Computed values

gaseous TaOCl3 (name: trichlorooxotantalum) was studied in ωB97M-V//ωB97X-D3(BJ), where its contribution of tantalum 5d atomic orbitals to the molecular orbital holding the excess electron in the relaxed anion equals 68 %, its contribution of chlorine 3p atomic orbitals to the molecular orbital holding the excess electron in the relaxed anion equals 19 %, its contribution of tantalum 6s atomic orbitals to the molecular orbital holding the excess electron in the relaxed anion equals 4 %, its proportion of the added electron's orbital lying outside the occupied shells of the free atoms at the optimized anion geometry equals 7 % and its root-mean-square orbital radius r_rms of the excess electron (relaxed anion) equals 1.7 Å. Within GGA-PBEsol, tetragonal P42/nmc ZrO2 with Mg substituting 9.38% of the cation sites and charge-compensating vacancies on 4.69% of the O sites (stress-free, one quasi-random Zr29Mg3O61 cell) (remark: not checked against measurements) is found to have a mean optical dielectric constant of 5.34. Within optB86b-vdW on r2SCAN geometries, Pd migration by the vacancy mechanism in TiN [Fm-3m] (on N's site, paired with a vacancy of N, rich limits set by the pure elements or spontaneous vacancies, ignoring other compounds) (remark: the same calculation in r2SCAN missed its lab check; diffusion in real samples may be far faster) is found to have a diffusion activation energy at the equilibrium vacancy concentration under Ti-rich conditions of 3.48 eV and a diffusion activation energy at the equilibrium vacancy concentration under N-rich conditions of 5.99 eV. Within HSE06 on r2SCAN+rVV10 geometries, the 180° (100) wall between ferroelectric domains of Pca21 orthorhombic Hf0.5Zr0.5O2 (with the tetragonal pattern reversed and the polar layers in register, cations ordered in planes that alternate along c, at +1% biaxial strain across the polar axis) (remark: not checked against measurements) is found to have a domain-wall energy of 353.5 mJ/m² and a barrier per unit wall area for the whole wall to advance one step, oxygen through the cation plane of 28.7 mJ/m². SiN_ads → N_ads + Si_ads on CoAl(110), Al/Co-terminated was studied in rev-vdW-DF2, where its length of the breaking N-Si bond in the transition state equals 2.46 Å, its rigid-slab imaginary frequency at the first-order saddle point, given as a positive number equals 102 1/cm, its net Bader charge of the adsorbate at the transition state equals -1.54 e and its zero-point energy contribution to the forward activation barrier equals -0.03 eV. Within PBE0-D3(BJ)//ωB97X-D3(BJ), dissociative electron capture by gaseous C2F5CH2OH to give CF3CFCH2OH + F⁻ (parent molecule: 2,2,3,3,3-pentafluoro-1-propanol) (remark: not checked against measurements) is found to have a reaction threshold energy from thermochemistry at 0 K of 1.64 eV. A Zn atom (neighbours O at 1.95, 1.96 and 1.96 Å; nearest metal Ga at 2.89 Å; 1.72 Å from the defect) at an O vacancy holding one H (charge 0; as H on metal; the missing O was bonded to 3 In and 1 Ga; nearest metals Zn at 1.7 Å, Ga at 1.8 Å, In at 2.5 Å, Zn at 2.9 Å and Zn at 3.5 Å) in amorphous oxide with a metal composition of In:Ga:Zn = 3:1:2 was studied in LAK on r2SCAN geometries (remark: a learned potential made the glass; this form is never the stable one in HSE06), where its s contribution to the local spin moment in the PAW sphere equals 0.035 electrons, its spin-up minus spin-down p occupancy of the atom's PAW sphere equals 0.042 electrons and its d spin density integrated over the atom's PAW sphere equals 0.009 electrons. The reaction [C4H10O3P]H* + RuCp2 → [C4H10O3P]Ru(C5H5)* + CpH (RuCp2 = bis(cyclopentadienyl)ruthenium) at a full inhibitor layer of butylphosphonic acid (bound by BuPO3H2 → PC4H10O3* + ½ H2; 5.7 per nm²) on clean Ru(0001) surface (1.57 nm² cell, gas at 10 Pa) was studied in transition-state theory on rev-vdW-DF2//r2SCAN+rVV10 (remark: not checked against measurements; from a constrained structure, not a true saddle; the final products' energy is unknown; the reference layer relaxed to a lower form; with estimated vibrations), where its log10 of the site-normalised net rate (s⁻¹) at 150 °C, parallel reactions not considered equals -87.0, its log10 of the site-normalised net rate (s⁻¹) at 250 °C, parallel reactions not considered equals -70.4 and its log10 of the site-normalised net rate (s⁻¹) at 350 °C, parallel reactions not considered equals -59.1.